Simulation summary

orthorhombic BaMn3O4 (No. 66) | r2SCAN | maximum on-site magnetic moment 3.20 μB | spontaneous magnetization 0.00 T | abs((N_↑ − N_↓)/(N_↑ + N_↓)) at EF 0.00 %
hexagonal NaSc2Mg2B6 (No. 187) | r2SCAN | ρ 2.70 g cm⁻³ | energy relative to competing phases 33 meV/atom | cohesive energy Ec 5.03 eV/atom | N(EF) 0.27 per eV per atom
triclinic HgSn11Se22 (No. 2) | r2SCAN+rVV10 | average volume per atom 27.0 Å3/atom
orthorhombic W2NiPt3 (No. 59) | r2SCAN | ρ 19.38 g cm⁻³ | energy relative to competing phases 27 meV/atom | cohesive energy Ec 6.53 eV/atom | N(EF) 0.54 per eV per atom
monoclinic Ca3GeI2 (No. 12) | r2SCAN+rVV10 | average volume per atom 32.7 Å3/atom
Sr4Al5SiAsO12 (I-4) | HSE06 | calculated direct gap Eg^dir 2.25 eV | calculated fundamental gap including spin–orbit effects 2.19 eV
hexagonal Sc2TaC2Br (No. 194) | r2SCAN | bulk elastic modulus 135 GPa
LiBa2InTe3 (Cmce) | r2SCAN | ρ 4.97 g cm⁻³ | energy relative to competing phases 108 meV/atom | cohesive energy Ec 3.55 eV/atom
tetragonal BaScIr (No. 129), (001) surface | r2SCAN | surface formation energy 0.17 J/m²
hexagonal NaBaSb (No. 189) | r2SCAN | ρ 4.39 g cm⁻³ | energy relative to competing phases -76 meV/atom | cohesive energy Ec 2.96 eV/atom
Y2Mo2O7 (I41/a) | r2SCAN+U | shear modulus 92 GPa | Young's modulus (Y) 239 GPa
trigonal TaMoN2 (No. 156) | r2SCAN | ρ 12.13 g cm⁻³ | energy relative to competing phases 48 meV/atom | cohesive energy Ec 6.70 eV/atom | N(EF) 0.29 per eV per atom
nickeline (NiAs) (No. 194) | r2SCAN | ρ 7.88 g cm⁻³ | energy relative to competing phases 7 meV/atom | cohesive energy Ec 4.04 eV/atom | N(EF) 0.46 per eV per atom; vs observed: density = 7.8 g/cm³ (niccolite)
tetragonal Ba4Zn4Ge19 (No. 121), (101) surface | r2SCAN | surface formation energy 0.72 J/m²
monoclinic YMgAlGeO6 (No. 5) | r2SCAN | ΔEf -2.98 eV/atom
monoclinic NiAlO2 (No. 12), (10-1) surface | r2SCAN (remark: on (10−1), O next to Al, H to O) | r2SCAN dissociative adsorption energy of H2O (adjacent fragments) -0.67 eV
rhombohedral Bi2Ge3Te6 (No. 166) | r2SCAN+D4 | surface energy weighted by Wulff facet area fractions 0.23 J/m² | largest {hkl} Wulff area fraction 52 % | flatness of the equilibrium crystal shape 2.62 | elongation of the Wulff shape 1 | particle sphericity from the Wulff construction 0.78 | nanoparticle formation energy (size 5 nm) -0.056 eV/atom
rhombohedral SrCa3Hf4O12 (No. 146), V_O⁰ | r2SCAN with the RPA's correction | oxygen vacancy energy E_vac with the random-phase approximation (RPA) correction 7.20 eV
monoclinic TaNi2Se3 (No. 11) | r2SCAN+rVV10 (remark: the magnetic order is undecided) | maximum on-site magnetic moment 0.23 μB | spontaneous magnetization 0.00 T | abs((N_↑ − N_↓)/(N_↑ + N_↓)) at EF 0.00 % | FM stabilisation energy against the most favourable competing order -2 meV per magnetic atom
monoclinic Cd2Ga6S11 (No. 5) | HSE06 | calculated direct gap Eg^dir 2.82 eV
cubic MgPd2Ga (No. 225), (331) surface | r2SCAN | surface formation energy 1.23 J/m²
AgIn8GaAl6O24 (P-6m2) | r2SCANh | net spin moment 0.00 Bohr magnetons per atom
orthorhombic Mg19Cd5Te23 (No. 38) | r2SCAN+rVV10 | ρ 4.25 g cm⁻³ | energy relative to competing phases 40 meV/atom | cohesive energy Ec 2.98 eV/atom
ReTeSe (F-43m) | r2SCAN+rVV10 | ΔEf -0.31 eV/atom
hexagonal TiCd3 (No. 194) | r2SCAN | ρ 7.91 g cm⁻³ | energy relative to competing phases 66 meV/atom | cohesive energy Ec 1.94 eV/atom | N(EF) 0.45 per eV per atom
orthorhombic Al2BN3 (No. 36) | DD-RSH-CAM | calculated bandgap energy 6.96 eV
ZnGa2GeAs4 (P-42c) | r2SCAN+rVV10 | net spin moment 0.00 Bohr magnetons per atom
Mg2Ir5BeB2 (P4/mbm) | r2SCAN | average volume per atom 12.2 Å3/atom
tetragonal Lu3Y4Pd4 (No. 139) | r2SCAN | average volume per atom 23.8 Å3/atom
cubic RbWO3 (No. 221), (210) surface | PBEsol | work function 2.47 eV
monoclinic La4W6O23F (No. 7) | HSE06 | calculated fundamental gap including spin–orbit effects 2.13 eV | ρ 6.51 g cm⁻³ | energy relative to competing phases 29 meV/atom
orthorhombic Hf3Pt2CuInSn2 (No. 44) | r2SCAN | average volume per atom 20.8 Å3/atom